Calculated properties

* Cd₂Co₂AuRhTa₂ in P-4m2, 1 + 1 superlattice: r²SCAN magnetic moment per atom 0.3 μ_B/atom
* AlNiCoSi₂ in P2/m, 1 + 1 superlattice: HSE06 (remark: doubtful: it includes the strain energy of another functional's geometry) formation energy from the elements -0.4 eV per atom
* YCaS₂ in P4/mmm: GGA-PBEsol mean atomic volume 21 Å3/atom
* niobium diphosphide in C2/m: LAK (remark: doubtful: it includes the strain energy of another functional's geometry) formation energy from the elements -0.7 eV per atom